Calculated properties

A neutral Cd vacancy (V_Cd) in Cd2 Hg5 Te7 in I4̄m2, no. 119 (pure-element reservoirs, 28-atom supercell) was studied in SevenNet-l3i5 (machine-learned potential), where its formation energy equals 1.57 eV.

A neutral Ba vacancy (V_Ba) (site 2 of 2) in Ba3 Fe2 O9 Sc1 in P3̄m1, no. 164 (pure-element reservoirs, 30-atom supercell) was studied in GGA-PBEsol, where its formation energy equals 7.82 eV.

Within r2SCAN+SOC, a neutral N vacancy (V_N) (site 3 of 8) in Mo1 N8 Ta2 W5 in P1, no. 1 (pure-element reservoirs, 32-atom supercell) (remark: doubtful: it includes the strain energy of another functional's geometry) is found to have a formation energy of 0.03 eV.

A neutral Zr-on-Ti antisite defect (Zr_Ti) (site 2 of 2) in Hf3 N8 Ti2 Zr3 in Cm, no. 8 (pure-element reservoirs, 48-atom supercell) was studied in GGA-PBEsol, where its formation energy equals -0.18 eV.

A neutral Al-on-Y antisite (next to 16 Al) in Y2CuAl7 in P4mm (30-atom cell, from the pure elements) was studied in LDA (remark: doubtful: it includes the strain energy of another functional's geometry), where its formation energy equals 2.90 eV.

A neutral Ni-on-In antisite defect (Ni_In) (site 1 of 2) in In2 Ni1 Te4 in I4̄, no. 82 (pure-element reservoirs, 35-atom supercell) was studied in HSE (remark: doubtful: it includes the strain energy of another functional's geometry), where its formation energy equals 1.07 eV.

Within rev-vdW-DF2, a neutral P vacancy (V_P) in Mo1 Ni1 P2 Sr1 in I4̄m2, no. 119 (pure-element reservoirs, 25-atom supercell) (remark: doubtful: it includes the strain energy of another functional's geometry) is found to have a formation energy of 3.69 eV.

A neutral Mo vacancy (V_Mo) in Mo1 Ni3 in Pm3̄n, no. 223 (in the nickel-rich limit, using a cell of 32 atoms) was studied in rev-vdW-DF2 (remark: doubtful: it includes the strain energy of another functional's geometry), where its formation energy equals 2.43 eV.

Within r²SCAN, a neutral Ti vacancy (V_Ti) in Au2 Sn1 Ti1 in P4/mmm, no. 123 (pure-element reservoirs, 32-atom supercell) is found to have a formation energy of 1.05 eV.

A neutral H interstitial in Ca2Pt7CuP3 in I-4m2 (26-atom cell, from the pure elements) was studied in r2SCAN+SOC (remark: doubtful: it includes the strain energy of another functional's geometry), where its formation energy equals 0.54 eV.

A neutral S vacancy (site 3 of 3) in NbW2S3Se3 in P3m1 (36-atom cell, from the pure elements) was studied in rVV10, where its formation energy equals 3.61 eV.

Within SG4, the neutral Ge self-interstitial (Geᵢ) in Au1 Cu2 Ge1 Te4 in I4̄2m, no. 121 (pure-element reservoirs, 32-atom supercell) (remark: doubtful: it includes the strain energy of another functional's geometry) is found to have a formation energy of 0.14 eV.